Q: What does HSE12 give for ullmannite-type BiIrTe?
A: The calculated band gap is 1.20 eV.

Task: estimate the HISS result for a Sc_Ti center in Au3Ni2Ti3 (P-62m) (1 out of 9) (remark: doubtful: the average over energy may be far from the value at the Fermi level itself, and can even change the other way).
Answer: density of states within about 0.4 eV of the Fermi level 0.471 states/eV per atom